Simulation summary

At the HSE06 on r2SCAN geometries level, interstitial F at the 90° Shockley partial in Ge (Fd-3m) (Burgers vector 1/6⟨112⟩, line along ⟨110⟩, glide plane (111), core structure: glide set, with the single-period reconstruction, one defect per 16.1 Å of line) (remark: the same calculation in r2SCAN missed its lab check in Si; the clean core has a lower form, which was corrected for; an electronic state is unsure) shows a defect–dislocation binding energy for q = -1, positive for attraction of 0.63 eV.
According to GGA-PBEsol, Pca2₁ ZrO2 with 6.25% Ga on cation sites, compensated by vacancies on 1.56% of O sites ((111) film, +1% biaxial strain, Zr30Ga2O63 SQS cell, homogeneous polarization switching with polar and spacer layers interchanged) (remark: not checked against measurements) has a polarization switching barrier of 30.5 meV per formula unit, a reaction energy of polarization switching, E_final − E_initial, without dopant rearrangement of 24.1 meV per formula unit and a Psp (half the switching charge along c) of 42.5 μC cm⁻².
According to HSE06 on r2SCAN geometries, an O atom (bonded to 1 In and 2 Ga at 1.84 to 2.08 Å) in amorphous indium gallium zinc oxide with an atomic ratio of In:Ga:Zn = 4:1:1 (non-defective cell, melt-quench realization 5) (remark: such values missed their lab check; a learned potential made the glass) has a ¹⁷O quadrupole coupling constant (C_Q) of 4.74 MHz.
According to r2SCAN ΔSCF on r2SCAN+rVV10 geometries, a surface Al atom (bonded to 3 O, and to C and Co of the adsorbate; 0.5 Å above the adsorbate-free surface's top heavy atom) beside intact adsorbed dicobalt hexacarbonyl tert-butylacetylene on clean α-Al2O3(0001) surface (θ = 0.73 nm⁻²) (remark: its lab check passed, but had no case like this; a bond of the surface opens) has an Al 2p3/2 binding energy shift relative to the substrate peak of 0.56 eV, an Al 2p3/2 BE shift from the substrate line (initial-state part only) of 0.60 eV and a final-state (screening) contribution to the Al 2p3/2 binding energy shift from the substrate line of -0.04 eV.
At the r2SCAN+rVV10 level, the etch step (*N)3SiF + HF(g) + HF(g) → (*N)2SiF2 + *NH + HF(g) (HF breaking the Si-N back bond, with a second HF as the proton's relay) on a-Si3N4 (NH2 areal density = 4.3 nm⁻², NH areal density = 4.3 nm⁻²) (site: Si, initial bonds: F 1.60 Å, N 1.73 Å, N 1.76 Å, N 1.78 Å, bond broken: 1.78 Å, cell area: 1.16 nm²) (remark: a proton is already shared or passed in the adsorbed state; one patch of a glass that a learned potential made; one site of one small amorphous model; the surface is metastable, as it has a lower form) shows a ZPE correction to the activation energy from the adsorbed state of -0.07 eV and a ZPE contribution to E_coads of both molecules before reaction of 0.21 eV.
According to RPBE on r2SCAN+rVV10 geometries, a short-circuited TaN(111)/ZrO2(001)/TaN(111) capacitor with a polar Pca2_1 film and Ta-terminated electrodes (d = 8 cation planes, B1-phase TaN strained to be commensurate with the film, one domain, abrupt junctions, P referred to the cubic fluorite parent phase) (remark: not checked against measurements; an electrode reconstructed) has a through-thickness electric field in the film (positive along P, negative against it) of 4.1 MV/cm.
At the transition-state theory with Eckart tunneling on r2SCAN-D4//ωB97X-D3(BJ) level, the gas-phase reaction CoCp(CO)2 + Si(OCH3)(OSiH3)3 → Co(CH3O)(CO)2 + Si(OSiH3)3(cyclo[CHCHCHCHCH]) (second reactant: a molecular model of a methoxy group; surface modeled: silica) (remark: not checked against measurements; a lower saddle may exist; needs a change of spin, so may be far slower; another path, which needs no crossing of spins, may set the rate) shows a log10 of the high-pressure-limit rate constant (cm³ molecule⁻¹ s⁻¹) for the triplet pathway at 100 °C of -45.0, a log10 of the high-pressure-limit rate constant (cm³ molecule⁻¹ s⁻¹) for the triplet pathway at 200 °C of -39.0, a log10 of the high-pressure-limit rate constant (cm³ molecule⁻¹ s⁻¹) for the triplet pathway at 300 °C of -35.0 and a log10 of the high-pressure-limit rate constant (cm³ molecule⁻¹ s⁻¹) for the triplet pathway at 400 °C of -32.3.
According to r²SCAN, a He interstitial in TaN (tantalum nitride) (P-62m) (additional low-energy He_i geometry, neighbours Ta ×1 and N ×3, nearest pristine-lattice Ta site at 1.57 Å) (remark: rough, from a coarse k-mesh) has a relaxation volume of 4.7 Å3.
At the TASK level, a C dangling bond (backed by three Si) with added NH2 near the interface of SiO2 on the polar faces of 4H-SiC (1.0 Å into the 4H-SiC from interface 2, the C face, (000-1), of 4H-SiC against SiO2) (remark: one site in one model; a lower structure may be missing; its depth differs with its charge; the same calculation in HSE06 missed its lab check) shows a thermodynamic transition level ε(+1/0) relative to the 4H-SiC valence band maximum of 0.25 eV.
At the PBEsol at r2SCAN's lattice level, antisite N on the Ga sublattice in wurtzite gallium nitride (charge +3, Cs symmetry, local vibrational mode: the 3rd highest of 6) shows a harmonic vibrational wavenumber of 868 1/cm.
At the r²SCAN level, F on O's site in amorphous In-Ga-Zn oxide (In:Ga:Zn = 1:1:4) (at an O site originally bonded to Ga at 1.82 Å, Zn at 1.90 Å, Zn at 1.94 Å, Fermi level at the conduction band minimum, against ½F2 and ½O2) (remark: a learned potential made the glass; not checked against measurements; one site in one model) shows a defect formation energy E^f[X^q] for q = +1 of -0.85 eV.
According to PBE0-D3(BJ)//ωB97X-D3(BJ), SiH3N(CH3)2 + SiF4 → SiH2FN(CH3)2 + SiHF3 (gas-phase ligand exchange) (remark: not checked against measurements) has an activation enthalpy ΔH‡ at 298 K for the singlet pathway from isolated reactants of 123.9 kJ/mol.
According to r²SCAN, a 180° domain wall on the (100) plane of Pca2_1 Hf0.5Zr0.5O2 (with the tetragonal pattern reversed and the polar layers in register, cations ordered in planes that alternate along c, at -1% biaxial strain across the polar axis) (remark: not checked against measurements; the functionals may have ended in unlike forms of the wall) has a domain-wall energy of 228.4 mJ/m².
At the r2SCAN+rVV10 level, the etch step (*N)(*O)2SiF + HCl(g) → (*N)(*O)SiClF + *OH (HCl breaking the Si-O back bond) on amorphous Si2N2O surface bearing 1.7 NH2 groups, 3.4 OH groups and 3.4 NH groups per square nanometer (initial d(Si–F) = 1.59 Å, d(Si–O) = 1.62 and 1.62 Å, d(Si–N) = 1.70 Å at the reacting Si, cleaved bond 1.62 Å, cell area 1.18 nm²) (remark: its edge-sharing tetrahedra may be unusually reactive; one patch of a glass that a learned potential made; one site of one small amorphous model; the surface is metastable, as it has a lower form) shows a new Si-Cl bond length in the product of 2.06 angstrom and a new O-H bond length in the product of 0.97 angstrom.
According to r2SCAN ΔSCF on r2SCAN+rVV10 geometries, a C atom (in C8H19HfN2O2; bonded to 3 H and C; C-C 1.53 Å; one of 2 alike) of the adsorbed product of the step O-Hf(NEtMe)3* + AcOH → O-Hf(NEtMe)2(OAc)* + HNEtMe (earlier: Hf(NEtMe)4 binds at O-H and loses NEtMe as HNEtMe) on (101) surface of α-cristobalite SiO2 with a single-silanol density of 4.9 nm⁻² (θ = 0.61 nm⁻²) (remark: its lab check passed, but had no case like this; the product may have lower forms) has a BE(C 1s) relative to E_vac of the surface prior to adsorption (single-line experimental calibration) of 289.69 eV.
At the transition-state theory with Eckart tunneling on CCSD(T)//ωB97X-D3(BJ) level, the gas-phase protolysis RhCl3 + H2O2 → Rh(OOH)Cl2 + HCl (remark: the same calculation in ωB97M-V missed its lab check on rates; a ground state's spin is unsure; overstated, as the saddle lies below the reactants; its basis overbinds saddles with such heavy atoms, so the barrier is probably too low) shows a decadic logarithm of the reaction rate constant in cm³ per molecule per second at 100 °C in the high-pressure limit of -10.0, a decadic logarithm of the reaction rate constant in cm³ per molecule per second at 200 °C in the high-pressure limit of -10.9, a decadic logarithm of the reaction rate constant in cm³ per molecule per second at 300 °C in the high-pressure limit of -11.5 and a decadic logarithm of the reaction rate constant in cm³ per molecule per second at 400 °C in the high-pressure limit of -11.9.